N at the coincidence interface of Mo(110) with N-terminated WC-type TaN(0001), lowest-energy site, one solute atom per 1.05 nm², 15:14 surface unit cell match, twist angle 0.4°, TaN strain 1.4% and -0.7% by DFT-r2SCAN (remark: an idealized interface, with no sites tried inside the TaN) → shortest N-Mo distance from the solute 2.06 Å, Bader charge of the N solute -1.54 e, Voronoi volume of the N solute 9.4 Å³
interfacial N at coincident Mo(001)/TiN(001), lowest-energy site, one solute atom per 0.79 nm², 8:9 surface unit cell match, twist angle 45°, TiN strain -0.7% and -0.7% by DFT-r2SCAN (remark: an idealized interface, with no sites tried inside the TiN) → shortest N-Mo distance from the solute 2.09 Å, shortest N-Ti distance from the solute 2.09 Å, Bader charge of the N solute -1.54 e, Voronoi volume of the N solute 9.8 Å³